GaScIn2N4 [Cmmm, #65] by HSE06 hybrid DFT → calculated band gap Eg 1.99 eV
Y2RuMg [P4/mmm, #123] by HSE06 hybrid DFT → E_f -0.38 eV per atom